crystal; space group; system; theory; remark; result
RuIrCu; P4/nmm; -; LDA; -; D(E) averaged from about 0.2 eV below to about 0.2 eV above E_F 0.738 states/eV per atom
ordered Zr0.5Ti0.5NbN2; No. 47; in the unit cell of ZrTiV2N4; HSE06; -; D(E) averaged from about 0.2 eV below to about 0.2 eV above E_F 0.337 states/eV per atom
Ag3 Bi1 Te4; No. 121; -; TM; -; D(E) averaged from about 0.2 eV below to about 0.2 eV above E_F 0.566 states/eV per atom
NiAuAgIn2; P3m1; -; optB88-vdW; -; D(E) averaged from about 0.2 eV below to about 0.2 eV above E_F 0.472 states/eV per atom
O4 Pb2 V1; No. 139; -; TPSS; -; "D(E) averaged from about 0.2 eV below to about 0.2 eV above E_F 0.275 states/eV per atom; near-E_F spin polarization 91.72 %; highest spin magnetic moment among all atomic sites 0.969 μB"
In3 P2; No. 164; -; PBEsol; doubtful; D(E) averaged from about 0.2 eV below to about 0.2 eV above E_F 0.326 states/eV per atom
Hf1 Nb1; No. 227; -; PBEsol; -; "D(E) averaged from about 0.2 eV below to about 0.2 eV above E_F 1.623 states/eV per atom; mean Fermi velocity ⟨v_F⟩ 4.296 10⁵ m/s; isotropically averaged Drude plasma energy 7.059 eV; ρ_0λ averaged over transport directions 4.973 10⁻¹⁶ Ω m²"
As2 La1 Ni1 Pd1; No. 119; -; PBEsol; -; D(E) averaged from about 0.2 eV below to about 0.2 eV above E_F 0.380 states/eV per atom
Ge2 La1 Sn2; No. 164; -; optB88-vdW; -; D(E) averaged from about 0.2 eV below to about 0.2 eV above E_F 0.609 states/eV per atom
Ir4NiSi2; R-3m; +3% biaxial strain in the (0001) plane; vdW-DF2; -; D(E) averaged from about 0.2 eV below to about 0.2 eV above E_F 0.631 states/eV per atom
Au5 Os1; No. 65; -; PBEsol; -; "D(E) averaged from about 0.2 eV below to about 0.2 eV above E_F 0.795 states/eV per atom; arithmetic mean of the Voigt and Reuss shear moduli 37.61 GPa; E_Hill 106.2 GPa; polycrystalline Poisson's ratio ν (Hill average) 0.412; longitudinal sound speed in the polycrystalline material 3.573 km s⁻¹; transverse sound velocity v_t of the polycrystalline aggregate 1.380 km s⁻¹"
Co3 Ta1; No. 139; -; PBEsol+SOC; -; "D(E) averaged from about 0.2 eV below to about 0.2 eV above E_F 1.115 states/eV per atom; highest spin magnetic moment among all atomic sites 0.894 μB; maximum absolute m_orb over all atomic sites 0.054 μB"
La1 Ni1 O4; No. 2; uniaxial strain ε = +2% along [001]; TASK; -; "D(E) averaged from about 0.2 eV below to about 0.2 eV above E_F 0.446 states/eV per atom; near-E_F spin polarization -99.75 %; highest spin magnetic moment among all atomic sites 0.606 μB"
As1 La1 Ru2 Si1; No. 107; -; rev-vdW-DF2; -; D(E) averaged from about 0.2 eV below to about 0.2 eV above E_F 0.437 states/eV per atom
molybdenum mononitride; No. 194; under an applied pressure of 3 GPa; PBEsol; -; D(E) averaged from about 0.2 eV below to about 0.2 eV above E_F 0.375 states/eV per atom
Cd1 N1 Zr3; No. 47; in the unit cell of MgZr3N; r²SCAN+rVV10; -; D(E) averaged from about 0.2 eV below to about 0.2 eV above E_F 0.576 states/eV per atom
vanadium dioxide(R); -; -; PBEsol; -; "D(E) averaged from about 0.2 eV below to about 0.2 eV above E_F 0.502 states/eV per atom; near-E_F spin polarization 82.05 %; highest spin magnetic moment among all atomic sites 0.860 μB"
In4 Ir1 La2 Pd1; No. 38; -; PBEsol; -; D(E) averaged from about 0.2 eV below to about 0.2 eV above E_F 0.630 states/eV per atom
Al2 C1; No. 194; -; rVV10; doubtful; D(E) averaged from about 0.2 eV below to about 0.2 eV above E_F 0.050 states/eV per atom
ScInSb2Se2Te4; Pm; -; LDA; -; D(E) averaged from about 0.2 eV below to about 0.2 eV above E_F 0.131 states/eV per atom
As1 N1 Nb1 Ta1; No. 7; -; optB88-vdW; -; D(E) averaged from about 0.2 eV below to about 0.2 eV above E_F 0.225 states/eV per atom
Co5 Fe1; No. 189; -; PBEsol; -; "D(E) averaged from about 0.2 eV below to about 0.2 eV above E_F 1.046 states/eV per atom; near-E_F spin polarization -52.93 %; highest spin magnetic moment among all atomic sites 2.395 μB"
NbRhIr2; P4/mmm; -; SG4; -; "D(E) averaged from about 0.2 eV below to about 0.2 eV above E_F 0.412 states/eV per atom; mean Fermi velocity ⟨v_F⟩ 6.089 10⁵ m/s; isotropically averaged Drude plasma energy 5.595 eV; intraband plasma frequency ω_p (E ∥ ab) 5.713 eV; unscreened plasma frequency along c 5.350 eV; ρ_0λ averaged over transport directions 11.14 10⁻¹⁶ Ω m²"
Ga1 Pd2 Sc3; No. 123; -; HSE06; doubtful: the average over energy may be far from the value at the Fermi level itself, and can even change the other way; D(E) averaged from about 0.2 eV below to about 0.2 eV above E_F 0.430 states/eV per atom